- Cu3Nb2O8 (P-1): DFT (r2SCAN) shear modulus 54 GPa, Young's modulus 140 GPa
- Co5Ge2Sb (I4/mcm): DFT (r2SCAN) shear modulus 65 GPa, Young's modulus 169 GPa
- monoclinic gallium molybdenum oxide GaMoO3 (C2/m): r2SCAN+U shear modulus 57 GPa, Young's modulus 153 GPa
- orthorhombic NiSeO4 (Cmcm): r2SCAN+U shear modulus 49 GPa, Young's modulus 124 GPa